First-principles data

Formula & Space group & System & Method & Static permittivity, as AMSET was given it & Polar phonon's effective energy [meV] \\
\hline
LiGaTeS & Pna2$_1$, No. 33 & temperature: 600, bands: hse06, carriers: electrons, doping: 19 & phonons at Γ and the response to a field (r2SCAN+rVV10) & 8.7 & 37 \\